Calculated properties

Compound & Case & Method & Remark & Result \\
\hline
MoI3 adsorbed on Si-terminated Mo3Si(110) precovered with 17.7 Si per nm² & 1.35 nm² cell & RPBE//rev-vdW-DF2 & the same calculation in rev-vdW-DF2 missed its lab check on clean surfaces; the surface itself rearranges; the search may have missed a lower arrangement of the layer & ΔE_ads (negative for stable adsorption) -3.19 eV; change in adsorption energy relative to the clean surface (positive = weaker binding) 0.12 eV \\
wet-etch reaction in which liquid water breaks the Si-Si bond of silicon modeled as a Si(OH)3-SiH(SiH3)2 cluster & associative reaction in pure water with 3 more waters included explicitly & PBE0-D3(BJ)/SMD//B3LYP-D4 & this method missed its lab check & overall free-energy barrier ΔG‡ (25 °C, largest climb from the reactants or any earlier minimum) 79.7 kJ mol⁻¹; per-bond log10 TST rate (rate in s⁻¹) in water alone at T = 25 °C -1.2 \\
an O vacancy near the interface of amorphous HfO2 on monolayer WSe2 & 4.6 Å into the amorphous HfO2 from interface 1, at a site bonded to 4 Hf & HSE06+D3(BJ) & one site in one model & total spin magnetization in charge state 0 0.00 μB; d(Hf–Hf), shortest across the vacancy in the 0 charge state 3.15 Å \\
bare ZnO(10-10) in the wurtzite structure & ordered monolayer of the thiol C6H5F9S (R-SH → RS* + H*, R = 1H,1H,2H,2H-perfluorohexyl, H* on a surface anion), surface density 2.39 molecules per nm², 2 in each cell & BEEF-vdW on rev-vdW-DF2 geometries & this kind of calculation missed its lab check; such changes were mostly too negative & coating-induced work function change Δφ from the vacuum level shift under flat-band conditions 0.01 eV \\
O-adsorbed Ag(100) (θ = 0.8 O/nm², initially adsorbate-free surface) & 1.33 nm² surface cell & r2SCAN+rVV10 & - & mean atoms-in-molecules (AIM) charge by Bader partitioning for added O with Ag coordination number 4 -1.01 e; ⟨d(O–Ag)⟩ for added O bonded to 4 Ag 2.223 Å \\
a-Si2N2O slab carrying 1.7 NH2, 3.4 OH and 3.4 NH per nm² of surface & etch step (*NH)(*O)Si(OH)2 + H2O(g) → (*O)Si(OH)3 + *NH2 (H2O breaking the Si-N back bond; once the site has reacted with 1 H2O), initial d(Si-O) = 1.62, 1.63, 1.66 Å and d(Si-N) = 1.71 Å at the reacting Si, 1.71 Å bond broken, cell area 1.18 nm² & r2SCAN+rVV10 & not checked against measurements; one patch of a glass that a learned potential made; one site of one small amorphous model; the surface is metastable, as it has a lower form & adsorption energy ΔE_ads of the unreacted species (more negative = more strongly bound) -0.75 eV; ΔE_rxn (separated reactants → product, best site found) 0.68 eV \\
amorphous Al2O3 with a surface OH density of 7.2 nm⁻² & N atom (in a molecule with no bond to the surface; bonded to 2 C and Si; accepting an H bond from O) of intact adsorbed SiMe3(NEt2), at a coverage of 0.90/nm² & r2SCAN ΔSCF on r2SCAN+rVV10 geometries & not checked against measurements; one small patch, and a learned potential made the glass; the surface is metastable, as it has a lower form & core-level N 1s binding-energy shift (relative to N bonded to 2 C and Si in gaseous SiMe3(NEt2)) 0.20 eV; initial-state part of the N 1s shift (relative to N bonded to 2 C and Si in gaseous SiMe3(NEt2)) 1.06 eV; final-state (screening) part of the N 1s shift (relative to N bonded to 2 C and Si in gaseous SiMe3(NEt2)) -0.86 eV \\
bare Co(0001) slab & surface Co atom (bonded to 9 Co, and to Cl and Al of the adsorbate; level with the adsorbate-free surface's top heavy atom) beside intact adsorbed AlMe2Cl, at a coverage of 1.19/nm² & r2SCAN on r2SCAN+rVV10 geometries & partly dissociated, with a bond stretched by over 18%; at best metastable, as a reacted form is lower & ground-state partial charge on Co from Bader analysis -0.08 e; Bader charge of Co with the core hole (hole charge included) -0.13 e; local spin magnetic moment on Co in the ground state 1.73 μB; local spin magnetic moment on Co in the core-hole state 0.45 μB \\
AlN & Mg–Sc complex (Mg_Al–Sc_Al), charge 0, spin 1/2, about Cs symmetry, nucleus: N with 2 Al at 1.84 Å, 1 Mg at 1.99 Å and 1 Sc at 2.05 Å, 3.22 Å from the atom with the most spin & HSE06 & - & ¹⁴N isotropic hyperfine coupling constant 3.17 MHz; ¹⁴N anisotropic hyperfine constant b (A∥ = a + 2b) 4.04 MHz; ¹⁴N quadrupole coupling constant e²qQ/h -0.60 MHz; asymmetry of the EFG tensor 0.25; Voronoi spin population of the atom 0.077 electrons; s-projected spin magnetization within the atom's PAW sphere 0.002 electrons \\
interstitial Ni in amorphous SiBCN containing 8% H & averaged over cells with only the lowest-energy site of each counted & DD-PBE0 on r2SCAN geometries & not checked against measurements; the glass is a bond-switching model; the guest binds to a flaw of the glass in some cells; charge or spin leaves the guest in some cells; an electronic state is unsure; this method may prefer other sites & trap level Et − Ev (1+/2+) 1.85 eV \\
TiN(111)/o-Hf0.5Zr0.5O2/TiN(111) capacitor with 5.6 excess O atoms/nm² & H on O's site (1.2 Å outside the electrode's outer plane that the polarization points away from; nearest its centre are H at 0.0 Å, Ti at 2.0 Å and Ti at 2.0 Å) in a stack & PBEsol on r2SCAN geometries & atoms' shifts narrowly missed their lab check; one small model of the interface; the oxide has a head-to-head domain wall & initial-state contribution to the defect-induced O 1s binding-energy shift ΔEB, averaged over 4 atoms 3.0 Å from the defect center (algebraically lower of 2 distinct shifts at that distance) 0.05 eV; defect-induced O 1s BE shift without final-state effects (one atom 3.0 Å from the defect center, higher signed value of the 2 site types there) 0.10 eV; initial-state O 1s binding energy shift due to the defect, for a single atom 3.1 Å from the defect centre 0.04 eV; initial-state O 1s binding energy shift due to the defect, for a single atom 3.2 Å from the defect centre 0.03 eV; initial-state Zr 3d binding energy shift due to the defect, for a single atom 3.3 Å from the defect centre -0.04 eV \\
freestanding (011)-oriented Hf0.5Zr0.5O2 thin film 12 cation layers thick, cut from the ferroelectric orthorhombic Pca2_1 phase & c-axis polarization, alternating hafnium and zirconium planes, uncovered surfaces & r2SCAN+rVV10 & not checked against measurements; it may have no barrier to the lower form; only metastable & E_vac(P+ face) − E_vac(P− face) -2.99 eV \\